DFT (r2SCAN) gives Mg2Pd3As2 (C2/m) a reflectance (450 nm) of 43 %, a reflectance (550 nm) of 50 %, a reflectance (633 nm) of 50 % and a reflectance (650 nm) of 50 %.
DFT (r2SCAN) predicts that La6YAg2 (C2/m) has a formation energy of -0.12 eV/atom.
DFT (r2SCAN) predicts that Ti5Bi2As2 (Cmce) has a formation energy of -0.61 eV/atom.
DFT (r2SCAN) gives ZrTi2InC (P4/mmm) a nearest neighbours (Ti–C) of 2.13 Å, a nearest neighbours (Zr–C) of 2.29 Å and a nearest neighbours (Zr–In) of 3.01 Å.
r²SCAN+U gives NaPuMoO4(SO4) (I-4) an electrons per atom (filled shells, Pu 6d) of 1.1, a band centre from the valence band top (filled shells, Pu 6d) of -5.71 eV, an electrons per atom (filled shells, Pu 5f) of 5.1, a band centre from the valence band top (filled shells, Pu 5f) of -0.86 eV, an electrons per atom (filled shells, Mo 4d) of 3.4 and a band centre from the valence band top (filled shells, Mo 4d) of -6.00 eV.
DFT (r2SCAN) gives Sc6Ag5 (Immm) a mean Bader basin volume (Sc) of 13.4 Å³ and a mean Bader basin volume (Ag) of 30.2 Å³.
DFT (r2SCAN) gives MnCoP2 (P2_1/m) a states at the Fermi level of 0.44 per eV per atom.
hybrid DFT (HSE06) predicts that Ba4ZrSe6 (R-3c) has a computed band gap of 2.30 eV.
r²SCAN+rVV10 predicts that C14H28CuN2O12S2 (P-1) has an elastic constant (C44) of 11.2 GPa, an elastic constant (C55) of 4.4 GPa, an elastic constant (C66) of 9.5 GPa, an elastic constant (C14) of 5.4 GPa, an elastic constant (C15) of -0.7 GPa and an elastic constant (C16) of -1.0 GPa.
DFT (r2SCAN) predicts that CaMoON2 (P1) has a formation energy of -1.46 eV/atom.
r²SCAN+rVV10 gives Cs4V2S7 (C2/m) a formation energy of -1.32 eV/atom.
DFT (r2SCAN) predicts that PdAl6 (Cmcm) has a nearest neighbours (Pd–Al) of 2.55 Å.
DFT (r2SCAN) gives Zr8CuAl2 (P4/mmm) an absorption of a small sphere in water (400 to 700 nm) of 15 μm²/μm³ and an absorption of a small sphere in water (700 to 1350 nm) of 4.2 μm²/μm³.
r²SCAN+rVV10 gives Ru2I5Cl (Amm2) a plasma frequency of 0.29 eV, a rms Fermi velocity of 1.11 ×10⁵ m/s, a resistivity times mean free path of 798 ×10⁻¹⁶ Ω m², a lowest plasma frequency of 0.28 eV, a highest plasma frequency of 0.30 eV and a resistivity times mean free path along best axis of 728 ×10⁻¹⁶ Ω m².
DFT (r2SCAN) predicts that Y6PdP2Se3 (C2/m) has an absorption of a small sphere in water (400 to 700 nm) of 16 μm²/μm³ and an absorption of a small sphere in water (700 to 1350 nm) of 16 μm²/μm³.
DFT (r2SCAN) predicts that Li8Pr7Ge10 (Cmmm) has a formation energy of -0.77 eV/atom.
r²SCAN+rVV10 gives ScAsS3 (Pnma) an electron density of states mass of 2.2 m_e, an effective density of conduction states at 300 K of 8e+19 per cm³, a distance to the next conduction band of 0.00 eV, a hole mass of 1.2 m_e, a hole density of states mass of 1.8 m_e and an effective density of valence states at 300 K of 6.1e+19 per cm³.
r²SCAN+rVV10 predicts that CdIn2Br2Cl2 (C2/m) has a computed band gap of 2.44 eV.
DFT (r2SCAN) gives DyIrGe (Pnma) a states at the Fermi level per eV per atom of its element (Dy 5d) of 0.34, a states at the Fermi level per eV per atom of its element (Ir 5d) of 0.31, a states at the Fermi level per eV per atom of its element (Ge 4s) of 0.027 and a states at the Fermi level per eV per atom of its element (Ge 4p) of 0.21.
DFT (r2SCAN) predicts that La21Fe8Sn7C12 (Fm-3m) has an elastic constant (C11) of 110 GPa, an elastic constant (C12) of 39.5 GPa and an elastic constant (C44) of 44.6 GPa.
r²SCAN+rVV10 gives Ba3Sn2O7 (Cmmm) an electrons per atom (filled shells, O 2p) of 5.2 and a band centre from the valence band top (filled shells, O 2p) of -1.67 eV.
DFT (r2SCAN) gives Sc4Sb2AsTe (P2/m) a computed band gap of 0.00 eV.
DFT (r2SCAN) gives LaPt2Zn (R-3m) a states at the Fermi level per eV per atom of its element (La 5d) of 0.40, a states at the Fermi level per eV per atom of its element (La 4f) of 0.048, a states at the Fermi level per eV per atom of its element (Pt 5d) of 0.12 and a states at the Fermi level per eV per atom of its element (Zn 3d) of 0.008.
r²SCAN+rVV10 gives SrVP (P4/nmm) an interband ε2 (0.5 eV) of 44, an interband ε2 (0.75 eV) of 18, an interband ε2 (1 eV) of 15, an interband ε2 (1.25 eV) of 16, an interband ε2 (1.5 eV) of 10 and an interband ε2 (2 eV) of 12.